Computed values

Calculations on W diffusion along the Σ13 (31-40)[0001] symmetric tilt grain boundary in hcp Ru with RPBE (remark: the same calculation in r2SCAN missed its lab check; may depend on the cell's width) yield an activation energy for migration of the W interstitial or interstitialcy along [5-720] of 2.09 eV.

With GGA-PBEsol, we obtain for W diffusion along the Σ11 (113)[1-10] symmetric tilt grain boundary in bcc Mo (remark: the same calculation in r2SCAN missed its lab check) an activation energy for migration of the W interstitial or interstitialcy along [1-10] of 1.18 eV and an activation energy for migration of the W interstitial or interstitialcy along [33-2] of 1.39 eV.